Computed values

Task: estimate the GGA-PBEsol result for a (110) film of La2AuCu (about 8 Å thick (on the ordered crystal's own axes)).
Answer: lattice parameter a 5.789 Å, lattice parameter b 8.809 Å, mean nearest-neighbour distance 2.858 Å and geometric thickness (center to center of the outermost atoms) 6.888 Å